Computed values

With SevenNet-l3i5 (machine-learned potential), we obtain for ordered Sn0.25Ge0.75 in R-3m (uniaxial strain ∥ [11-20]: +3%, transverse dimensions constant) an elastic strain energy of 5.634 meV/atom and a uniaxial stress (+ tensile, − compressive) of 2.238 GPa.

Calculations on GaAl6BN8 in P-4m2 (+2% biaxial strain in the (001) plane) with DFT (PBEsol) yield an elastic strain energy of 7.029 meV/atom and an average in-plane normal stress (+ tensile, − compressive) of 5.599 GPa.

Calculations on Rb2AgRhH6 in P-3m1 ((0001)-plane biaxial strain: -4.5%) with mBEEF yield an elastic strain energy of 12.62 meV/atom and an average in-plane normal stress (+ tensile, − compressive) of -2.667 GPa.

With PET-MAD-S 1.6 (machine-learned potential), we obtain for Mg2Cd2STe3 in Cm ((001)-plane biaxial strain: -1.2%) an elastic strain energy of 1.479 meV/atom and an average in-plane normal stress (+ tensile, − compressive) of -0.631 GPa.

Calculations on galena (PbS) in Fm-3m (+1% biaxial strain in the (111) plane) with r2SCAN meta-GGA yield an elastic strain energy of 1.370 meV/atom and an average in-plane normal stress (+ tensile, − compressive) of 0.818 GPa.

Calculations on ordered Cs0.2K0.8H in C2/m (-1.5% (001) biaxial strain, out-of-plane dimension fixed) with DFT (PBEsol) yield an elastic strain energy of 1.157 meV/atom and an average in-plane normal stress (+ tensile, − compressive) of -0.538 GPa.

With DFT (PBEsol), we obtain for CaZn3SeTe3 in R3m (+1.6% biaxial strain in the (0001) plane) an elastic strain energy of 3.742 meV/atom and an average in-plane normal stress (+ tensile, − compressive) of 1.242 GPa.

With optB88-vdW, we obtain for Pb2SeTe in Pmm2 (+2.4% uniaxial strain along [010]) an elastic strain energy of 6.001 meV/atom and a uniaxial stress (+ tensile, − compressive) of 2.346 GPa.

Calculations on Cd3Zn2Se2Te3 in R3m ((0001)-plane biaxial strain: -1.5%) with PET-OMat-S (machine-learned potential) yield an elastic strain energy of 3.558 meV/atom and an average in-plane normal stress (+ tensile, − compressive) of -1.242 GPa.

Calculations on Sb4Se3 in R-3m (uniaxial strain ∥ [1-100]: +2%, transverse dimensions constant) with rev-vdW-DF2 yield an elastic strain energy of 2.956 meV/atom and a uniaxial stress (+ tensile, − compressive) of 1.584 GPa.

Calculations on ilmenite-type ZnSiO3 (under uniaxial strain of -0.75% in the [1-100] direction) with MS1 yield an elastic strain energy of 0.419 meV/atom and a uniaxial stress (+ tensile, − compressive) of -1.929 GPa.

Calculations on TaPt in Pmma (under uniaxial strain of +2% in the [001] direction) with MACE-MPA-0 (machine-learned potential) yield an elastic strain energy of 5.955 meV/atom and a uniaxial stress (+ tensile, − compressive) of 5.700 GPa.